Calculated properties

Formula & Space group & System & Method & Remark & Work function [eV] \\
\hline
hexagonal MnCoGe(10-10) surface & P63/mmc, hexagonal & film 10.4 angstroms in thickness & HSE06 & doubtful & 4.71 \\
monoclinic Hf3WC4(010) surface & C2/m, monoclinic & film 8.0 angstroms in thickness & HSE06 & - & 3.38 \\
Ti3W2Zn & - & (110) slab, ca. 9 Å thick, outermost titanium exchanged for hafnium & BEEF-vdW & - & 4.59 \\
tetragonal Ti2CoCu(110) surface & P4mm, tetragonal & film 8.6 angstroms in thickness & r²SCAN & doubtful & 4.15 \\
cubic PdZn3(111) surface & Pm-3m, cubic & film 8.8 angstroms in thickness & PBEsol & - & 4.67 \\
orthorhombic MnCr2WO8(100) surface & Cmmm, orthorhombic & film 9.5 angstroms in thickness & PBEsol & not the ground state & 5.34 \\
CaRhSn2 & - & (001) slab, ca. 15 Å thick, outermost tin exchanged for lead & rVV10 & - & 3.95 \\
tetragonal HfTaSe & P4/nmm, tetragonal & 2D slab, 1L & HSE03 & - & 4.01 \\
tetragonal Ti4Pd4Zn(001) surface & I4/mmm, tetragonal & film 5.7 angstroms in thickness & HSE06 & - & 3.89 \\
orthorhombic Ba3O(110) surface & Cmme, orthorhombic & film 6.0 angstroms in thickness & HSE06 & - & 2.16 \\
TaW4Mo5 & P4/mmm & (110) surface, 8.9 Å film & PBEsol & - & 4.75 \\
monoclinic HfZr5C4(100) surface & C2/m, monoclinic & film 20.8 angstroms in thickness & PBEsol & - & 3.23 \\
tetragonal Ta4NbMo5(110) surface & P4/mmm, tetragonal & film 9.0 angstroms in thickness & vdW-DF2 & - & 4.27 \\
tetragonal Nb4CrN5(001) surface & I4/m, tetragonal & film 6.5 angstroms in thickness & r²SCAN & - & 2.98 \\
tetragonal Ca4La2As3O2(101) surface & I4/mmm, tetragonal & film 8.9 angstroms in thickness & LDA & - & 2.28 \\
Ca3Cu2Al7 & C2/m & (100) surface, 4.5 Å film & r²SCAN & - & 3.69 \\